Simulation summary

Ti5TaC5 [C2/m]
functional: r2SCAN meta-GGA
first-neighbor distance r(Ti–C): 2.05 Å
first-neighbor distance r(Ta–C): 2.17 Å